{"compound": "orthorhombic TiMoCo", "space_group": "Ima2", "system": "Pt_Co, on 1 of 8 sublattice sites", "method": "PET-OMat-S (machine-learned potential)", "substitution energy E_sub [eV]": -0.45}
{"compound": "trigonal Sn2Ge3Si7", "space_group": "P3m1", "system": "Bi_Sn (next to 4 Si), on 1 of 6 sublattice sites", "method": "PBEsol", "substitution energy E_sub [eV]": 1.03}
{"compound": "zinc-blende magnesium selenide", "system": "In_Mg, on 1 of 27 sublattice sites", "method": "r2SCAN", "remark": "doubtful: it includes the strain energy of another functional's geometry", "substitution energy E_sub [eV]": 2.74}
{"compound": "rhombohedral ScIn2AlO6", "space_group": "R3", "system": "Ga_Al, on 1 of 4 sublattice sites", "method": "MACE-MPA-0 (machine-learned potential)", "substitution energy E_sub [eV]": 2.80}
{"compound": "ordered In0.5Ga0.5S0.5Se0.5", "system": "Cd_In in a sheet, on 1 of 9 sublattice sites", "method": "BLYP+D3", "remark": "doubtful: it includes the strain energy of another functional's geometry", "substitution energy E_sub [eV]": 0.66}
{"compound": "hexagonal zinc telluride", "space_group": "P6_3mc", "system": "Mg_Zn, +0.8% biaxial strain in the (0001) plane, 1/18 doping", "method": "LDA", "remark": "doubtful: it includes the strain energy of another functional's geometry", "substitution energy E_sub [eV]": -0.84}
{"compound": "rhombohedral ordered Sn0.1Ge0.9", "space_group": "R3m", "system": "Al_Sn, on 1 of 4 sublattice sites", "method": "PBEsol", "substitution energy E_sub [eV]": -0.17}
{"compound": "stannite Cu2HgSiTe4", "system": "Ga_Si, on 1 of 4 sublattice sites", "method": "r2SCAN", "substitution energy E_sub [eV]": -0.75}
{"compound": "LiAgF2", "space_group": "I-42d", "system": "Pb substituting for Li, 1 in 8", "method": "MACE-MPA-0 (machine-learned potential)", "remark": "doubtful: it relaxed to a cell whose proportions differ from the given one's by over 8%", "substitution energy E_sub [eV]": 2.21}
{"compound": "trigonal Pb6SSe3Te2", "space_group": "P3m1", "system": "Sb_Pb (site 6 of 6), on 1 of 18 sublattice sites", "method": "AM05", "remark": "doubtful: it includes the strain energy of another functional's geometry", "substitution energy E_sub [eV]": 1.33}
{"compound": "trigonal ordered Mg0.5Cd0.5Te", "space_group": "P3m1", "system": "As_Te (next to 3 Cd and 1 Mg), on 1 of 18 sublattice sites", "method": "PET-OMat-S (machine-learned potential)", "substitution energy E_sub [eV]": 1.06}
{"compound": "monoclinic AuCuAl2", "space_group": "P2_1/m", "system": "Cd_Au, on 1 of 8 sublattice sites", "method": "PBEsol", "substitution energy E_sub [eV]": 1.16}
{"compound": "tetragonal ordered Ge0.25Si0.75", "space_group": "P-4m2", "system": "Co_Si (next to 4 Si), on 1 of 24 sublattice sites", "method": "r2SCAN", "substitution energy E_sub [eV]": 1.92}
{"compound": "trigonal ScInAlN3", "space_group": "P3m1", "system": "Sn_In, on 1 of 4 sublattice sites", "method": "r2SCAN", "remark": "doubtful: it includes the strain energy of another functional's geometry", "substitution energy E_sub [eV]": 1.48}
{"compound": "2H-tin(IV) sulfide", "system": "Al_Sn, -1.2% biaxial strain in the (0001) plane, 1/9 doping", "method": "PBE", "remark": "doubtful: it includes the strain energy of another functional's geometry", "substitution energy E_sub [eV]": -0.35}
{"compound": "tetragonal ordered Hf0.25Ti0.75", "space_group": "P4/mmm", "system": "vanadium replacing hafnium, on 1 of 8 sublattice sites", "method": "PBE", "substitution energy E_sub [eV]": 0.28}
{"compound": "tr3-calcium disilicide", "system": "Ge_Si, -1.2% biaxial strain in the (0001) plane, 1/32 doping", "method": "PBE", "remark": "doubtful: it includes the strain energy of another functional's geometry", "substitution energy E_sub [eV]": -0.03}
{"compound": "tetragonal Zr2As3Se", "space_group": "P4mm", "system": "S_Se, on 1 of 4 sublattice sites", "method": "r2SCAN+rVV10", "remark": "doubtful: it includes the strain energy of another functional's geometry", "substitution energy E_sub [eV]": -0.34}
{"compound": "monoclinic TaW2Si6", "space_group": "C2/m", "system": "Sc_Ta, on 1 of 5 sublattice sites", "method": "PBEsol", "substitution energy E_sub [eV]": 0.67}
{"compound": "hcp copper", "system": "Co_Cu, on 1 of 36 sublattice sites", "method": "PET-OMat-S (machine-learned potential)", "substitution energy E_sub [eV]": 0.66}
{"compound": "Mg2ZnCl6", "system": "S_Cl (next to 1 Mg and 2 Zn) in a sheet, on 1 of 18 sublattice sites", "method": "LDA", "remark": "doubtful: it includes the strain energy of another functional's geometry", "substitution energy E_sub [eV]": 2.99}
{"compound": "monoclinic ordered Hf0.5Zr0.5GeO4", "space_group": "C2", "system": "Sb_Ge (site 2 of 2), on 1 of 4 sublattice sites", "method": "PET-OMat-S+D3(BJ) (machine-learned potential)", "substitution energy E_sub [eV]": 2.44}
{"compound": "rhombohedral InCu3O2", "space_group": "R-3m", "system": "N_O, on 1 of 8 sublattice sites", "method": "PBEsol", "substitution energy E_sub [eV]": 2.36}
{"compound": "PbSbS2Br", "space_group": "C2/m", "system": "Cl substituting for S (4-fold site), 1 in 12", "method": "r2SCAN", "substitution energy E_sub [eV]": -0.33}